Calculated properties

We ran TM on strontium at the hafnium position in dihafnium sulfide (Hf2S) [P63/mmc] (1 in every 16 substituted) and found that its density of states within about 0.4 eV of the Fermi level is 0.381 states/eV per atom. When Ni4B4ClF19 [C2] is calculated with DFT-r2SCAN (remark: not the ground state), the calculated widest gap near the Fermi level is 2.314 eV and the calculated gap between filled and empty levels is 2.314 eV. When arsenic at the selenium position in magnesium selenide (MgSe) [P42/mnm] (1 in every 16 substituted) is calculated with PET-OMat-S (machine-learned potential), the substitution energy is 2.35 eV. We ran DFT-PBEsol on a neutral Mg vacancy in Ca2MgSbBi [Cmc21] (30-atom cell) and found that its calculated gap between filled and empty levels is 0.000 eV. When the (100) surface of SrScSb [P4/nmm] (d_slab = 4.5 Å) is calculated with WC (remark: doubtful: it includes the strain energy of another functional's geometry), the surface energy is 0.98 J/m². We ran DFT (LDA) on tellurium at the bismuth position (site 2 of 2) in SrPdBi2O6 [R3] (1 in every 8 substituted) (remark: doubtful: it includes the strain energy of another functional's geometry) and found that its substitution energy is 2.06 eV. When Ru substituting for Si in YSi2 [P6/mmm] (1 in 16) is calculated with DFT-PBEsol, the substitution energy is -1.75 eV. When the (010) surface of Pb4Cd2S3Se3 [C2/m] (d_slab = 12.4 Å) is calculated with DFT-HSE06, the calculated band gap is 1.71 eV. We ran DFT (LDA) on Hf3Ti7Ga3Sb3 [P-62m] and found that its density of states within about 0.4 eV of the Fermi level is 0.801 states/eV per atom. We ran DFT-r2SCAN on the (100) surface of HfGa2 [Cmmm] (d_slab = 3.9 Å) and found that its work function is 4.15 eV. We ran vdW-DF3-opt2 on a neutral selenium-on-mercury antisite (next to 4 S) in Hg2Zn2S3Se [Cm] (32-atom simulation cell, with respect to the elemental phases) (remark: doubtful: it includes the strain energy of another functional's geometry) and found that its formation energy is 1.69 eV. We ran DFT-r2SCAN on Ga2Al9InP6Sb6 [P1] (short dopant–dopant distance) and found that its calculated widest gap near the Fermi level is 0.758 eV and its calculated gap between filled and empty levels is 0.758 eV. When Rb4KF5 [I4/mmm] is calculated with DFT-r2SCAN, the mean electron effective mass is 0.49 electron masses. When the (010) surface of Sn3Ge2Si [Cm] (H-terminated 4.3 Å slab) is calculated with DFT-HSE06 (remark: doubtful: this k-mesh is coarse for a metal), the ionization potential is 5.31 eV. When a neutral niobium-site vacancy (4-fold site) in Nb5S2 [I4/mmm] (35-atom simulation cell) is calculated with BEEF-vdW, the density of states within about 0.4 eV of the Fermi level is 0.716 states/eV per atom. We ran DFT-PBEsol on the (11-20) surface of SrNiCuSi [P-6m2] (d_slab = 10.1 Å) and found that its work function is 3.45 eV. When the (110) surface of Ir3Co4Pt [P4mm] (3.7 Å film) is calculated with DFT-PBEsol, the surface energy is 2.91 J/m². When a sheet of Nb2Sn3S7Se3 [Cm] (2 layers thick) is calculated with r2SCAN+D3(BJ), the ionization potential is 5.69 eV. When sulfur at the oxygen position (2-fold site) in clinopyroxene NaInGe2O6 (1 in every 24 substituted) is calculated with DFT (LDA) (remark: doubtful: it includes the strain energy of another functional's geometry), the substitution energy is 3.02 eV. When the (001) surface of TaMo [Pmmm] (11.4 Å film) is calculated with DFT (LDA), the work function is 4.61 eV. When Pb substituting for Tl in Tl2TeCl2Br4 [C2/m] (1 in 8) is calculated with DFT-HSE06 (remark: doubtful: a missing or small moment may come from starting with too little spin, or none), the calculated widest gap near the Fermi level is 2.038 eV and the calculated gap between filled and empty levels is 0.000 eV. When a (10-10) film of YZn2Ga (thickness ≈ 7 Å, indices referred to the ordered cell) is calculated with DFT-PBEsol (remark: doubtful), the density of states within about 0.2 eV of the Fermi level is 0.500 states/eV per atom. We ran DFT-PBEsol on the (110) surface of Bi3Te2Se2 [C2/m] (4.2 Å film) and found that its calculated band gap is 0.00 eV. We ran rMS-RPBEl on Si substituting for In (6-fold site) in CaMnIn4Se8 [R3m] (1 in 8) (remark: doubtful: it includes the strain energy of another functional's geometry) and found that its substitution energy is 1.35 eV.